Calculated properties

Formula & Symmetry & Case & Method & Remark & Result \\
\hline
Cs$_{2}$MgCdP$_{2}$ & P$\bar{4}$m2 & neutral P vacancy, 24-atom supercell & SCAN+rVV10 & doubtful & net spin moment of the cell 0.398 μB; largest spin moment on one atom 0.039 μB \\
(11$\bar{2}$0) ordered InP$_{0.25}$Sb$_{0.75}$ surface & R3m & 6.7 Å thin film & HSE06 & - & theoretical band gap 0.82 eV \\
Ti$_{4}$CrCN$_{4}$ & R$\bar{3}$m & neutral N vacancy (next to 3 Cr and 3 Ti), 40-atom supercell & r²SCAN & - & density of states within about 0.4 eV of the Fermi level 0.368 states/eV per atom; spin polarisation near the Fermi level -11.33 %; net spin moment of the cell 7.205 μB; largest spin moment on one atom 2.356 μB \\
trigonal BaSi2 & P-3m1 & Sc substituting for Ba, 25% Sc & r²SCAN & - & density of states within about 0.4 eV of the Fermi level 0.292 states/eV per atom \\
(10$\bar{1}$0) Y$_{3}$RuGa$_{3}$Ge$_{2}$ surface & P$\bar{6}$2m & 17.9 Å thin film & r²SCAN & - & surface energy 1.27 J/m² \\
Y2LuScO6 & P-6m2 & N substituting for O (next to 3 Lu), 1 in 18 & r2SCAN+rVV10 & - & net spin moment of the cell 1 μB; largest spin moment on one atom 0.585 μB \\
anatase (TiO$_{2}$) & - & neutral O vacancy, 30-atom supercell & PBEsol & doubtful: the cell isn't fully relaxed & net spin moment of the cell 0.575 μB; largest spin moment on one atom 0.056 μB \\
(001) Ni$_{5}$GeAs$_{2}$ surface & Immm & 5.6 Å thin film & PBEsol & - & density of states within about 0.2 eV of the Fermi level 0.929 states/eV per atom \\
(101) NiAu$_{4}$ surface & I4/m & 10.0 Å thin film & PBEsol & - & surface energy 1.49 J/m² \\
(100) Cu$_{2}$InAlSe$_{4}$ surface & I$\bar{4}$2m & 11.3 Å thin film & PET-OMat-S (machine-learned potential) & - & surface energy 0.60 J/m² \\
Sr$_{2}$Bi$_{3}$ & Pnna & - & PBEsol & - & formation energy -0.74 eV per atom \\
YCuIn5 & P4/mmm & neutral In-on-Y antisite, 28-atom cell & N12 & - & density of states within about 0.4 eV of the Fermi level 0.441 states/eV per atom \\
HfZrSi2 & Amm2 & Ge substituting for Si (next to 4 Hf, 2 Si and 3 Zr), 1 in 12 & SevenNet-l3i5 (machine-learned potential) & - & substitution energy 0.33 eV \\
MnCu$_{2}$O$_{5}$ & C2/m & neutral O vacancy (2-fold site), 32-atom cell, chemical potentials of the pure elements & PBEsol & doubtful & formation energy 3.13 eV \\
RbAg$_{2}$FeV$_{2}$O$_{8}$ & P$\bar{3}$ & neutral Rb on the Ag site, 42-atom cell, chemical potentials of the pure elements & HSE06 & not the ground state; doubtful: it includes the strain energy of another functional's geometry & formation energy -1.96 eV \\
A15 Mo$_{3}$Sn & - & Ge substituting for Mo, sublattice concentration 1/24 & HSEsol & - & density of states within about 0.4 eV of the Fermi level 0.453 states/eV per atom \\